Simulation summary

antipolar orthorhombic (Pbca) ZrO2 with La on 6.25% of the cation sites and compensating vacancies on 1.56% of the O sites, clamped to the polar phase's (001) plane at -1% biaxial strain, in its own lowest orientation, one quasi-random Zr30La2O63 cell by r2SCAN+rVV10 → average Bader charge of La 2.13 e, average Bader charge of Zr 2.68 e, average Bader charge of O -1.34 e
La,Ta-codoped polar orthorhombic Hf₀.₅Zr₀.₅O₂ (Pca2₁) with 6.25% La and 6.25% Ta on the cation sites, epitaxially strained to the (001) plane of the polar phase at -2% biaxial strain, in its own lowest-energy orientation, single Hf₁₄Zr₁₄La₂Ta₂O₆₄ SQS by r2SCAN+rVV10 → average Bader charge of La 2.15 e, average Bader charge of Hf 2.73 e, average Bader charge of Zr 2.69 e, average Bader charge of Ta 3.03 e, average Bader charge of O -1.35 e